Crystal, Symmetry, Case, Functional, Result
LuNaSSe, I41md, +1% uniaxial strain along [110], PBE0+D3(BJ)-ATM, calculated bandgap 3.58 eV
Hf3ZrO8, I-42m, +1.5% biaxial strain in the (100) plane, PET-MAD-S 1.6 (machine-learned potential), strain energy per atom 6.383 meV per atom; avg. in-plane stress (+ = tension) 5.775 GPa
SiO2, Cmce, +1% uniaxial strain along [010], BKS (force field), strain energy per atom 0.363 meV per atom; axial stress under uniaxial loading (tensile positive) 0.743 GPa
KLaZr2O6, #38, -, LAK, calculated minimum direct band gap 4.218 eV
FeSi-type RuSi, P213, -0.75% biaxial strain in the (001) plane, PBE, strain energy per atom 1.435 meV per atom; avg. in-plane stress (+ = tension) -2.079 GPa
CaCu3Zn2, #65, "(010)-plane biaxial strain: -3%, cell clamped out of plane", PET-MAD-S 1.6 (machine-learned potential), strain energy per atom 18.53 meV per atom; avg. in-plane stress (+ = tension) -6.885 GPa
Ta6O, #12, "(001)-plane biaxial strain: -3%, cell clamped out of plane", MACE-MPA-0 (machine-learned potential), strain energy per atom 58.95 meV per atom; avg. in-plane stress (+ = tension) -20.88 GPa
SiGe, #160, -, SevenNet-0 (machine-learned potential), V/N 22.0 Å³ per atom
Na4AuBiS4, #12, -2.4% [010] uniaxial strain, PBEsol, length of lattice vector a 13.96 Å; unit-cell parameter b 3.776 Å; lattice constant c 11.24 Å; D_calc 4.373 g/cm3; mean nearest-neighbor separation 2.650 Å; smallest first-neighbour distance of bismuth 2.753 Å
NaYAsBr, R3m, -1% biaxial strain in the (0001) plane, HSE06, calculated bandgap 2.62 eV
Fe2CoNiB4, #6, -, PBEsol, "near-Fermi-level density of states (DOS, window half-width ≈ 0.4 eV) 0.565 states/eV per atom; electron spin polarization in an energy window around EF -34.44 %; largest on-site spin moment 0.778 μB"
Ga2Al2P3As, Pm, +3.6% biaxial strain in the (100) plane, PBE+D3(BJ), conduction-band effective mass 0.10 mₑ